Computed values

crystal & space group & functional & result \\
\hline
CuAlAt$_4$ & I$\bar{4}$, No. 82 & r2SCAN+rVV10 shifted to the HSE06 gap & n(E ⊥ c) at 589 nm 2.42; n$_c$(589 nm) 2.46 \\
Na3SrEu2BiSb2 & Amm2 & r2SCAN+rVV10 shifted to the HSE06 gap & RI at 589 nm (along a) 3.00; RI at 589 nm (along b) 3.36; n$_c$(589 nm) 3.14 \\